formula  symmetry  case  method  remark  structural energy difference relative to the P2/c form [meV/atom]
YNbO<sub>4</sub>  No. 13  Pc before optimization  PBE  doubtful: it includes the strain energy of another functional's geometry  -0.02
LiNbO3-type ZnSnO3  R3c  -  r2SCAN  -  -158.5
fergusonite YTaO<sub>4</sub>  No. 15  -  PBEsol  -  5.85
SnGe  F-43m  -  LDA  -  -79.17
ordered Si<sub>0.5</sub>Sn<sub>0.5</sub>  No. 194  -  LAK  doubtful: it includes the strain energy of another functional's geometry  112.2